DFT results

| Compound | Space group | Case | Theory | DFT-RPBE adsorption energy E_ad of molecularly adsorbed CO2 [eV] |
|---|---|---|---|---|
| FeAlCrO4 | P4122 | (110) surface | RPBE | -0.07 |
| Ac2Pd6Si (011) | Pmmn | - | RPBE | -0.56 |
| La2Pd6Si (011) | Immm | - | RPBE | -0.50 |
| BaPdPtIn2 | P4/nmm | (112) surface | RPBE | -0.37 |
| Mg2Cu3Ga | R-3m | (10-11) surface | RPBE | -0.74 |